We ran r2SCAN+rVV10 on Bi2ZnO4 (space group P21/c) and found that its formation energy is -1.40 eV atom⁻¹.
When rhombohedral TlAsO$_3$ (space group R$\bar{3}$, #148) is calculated with vdW-DF3-opt2, the formation energy is -1.24 eV atom⁻¹.
We ran DFT (r2SCAN) on orthorhombic WMo$_2$Ni$_3$Pd$_3$ (space group Ama2, #40) and found that its formation energy is -0.01 eV atom⁻¹.
We ran DFT (r2SCAN) on rhombohedral Zr$_{16}$N$_{17}$ (space group R$\bar{3}$m, #166) and found that its formation energy is -1.88 eV atom⁻¹.
When Tc3C2 (space group P63/mmc) is calculated with DFT (r2SCAN), the formation energy is -0.04 eV atom⁻¹.
When hexagonal strontium nickelate (space group P6$_3$22, #182) is calculated with r2SCAN+U, the formation energy is -1.80 eV atom⁻¹.
We ran DFT (r2SCAN) on SrNb3Cl3F6 (space group C2/m) and found that its formation energy is -2.77 eV atom⁻¹.
We ran hybrid DFT (HSE06) on tetragonal rubidium niobate (space group P4mm, #99) and found that its formation energy is -2.55 eV atom⁻¹.
We ran DFT (r2SCAN) on orthorhombic Nb$_6$PbTe (space group Cmcm, #63) and found that its formation energy is -0.06 eV atom⁻¹.
When triclinic Ag$_8$Mn$_7$TeF$_{48}$ (space group P1, #1) is calculated with r2SCAN+U, the formation energy is -2.07 eV atom⁻¹.
When SnAs2O6 (space group P-31m) is calculated with DFT (r2SCAN), the formation energy is -1.30 eV atom⁻¹.
When OsSiTe (space group Pmn21) is calculated with r2SCAN+rVV10, the formation energy is -0.09 eV atom⁻¹.
When Sc2MoC2Cl (space group P-3m1) is calculated with DFT (r2SCAN), the formation energy is -0.97 eV atom⁻¹.
We ran DFT (r2SCAN) on rhombohedral ThNiCu$_2$ (space group R$\bar{3}$m, #166) and found that its formation energy is -0.17 eV atom⁻¹.
We ran hybrid DFT (HSE06) on Mg2PI (space group P-3m1) and found that its formation energy is -0.92 eV atom⁻¹.
When orthorhombic TaMoO$_4$ (space group Cmmm, #65) is calculated with r2SCAN+U, the formation energy is -2.69 eV atom⁻¹.